Simulation summary

Ca2Tl in P63/mmc, wavelength: 300, thickness: 10 / r2SCAN, from the optical spectrum / plasma energy of the free electrons: 3.05 eV